- GeMn₂ (space group Pnma, orthorhombic): r2SCAN meta-GGA volume 15.0 Å³/atom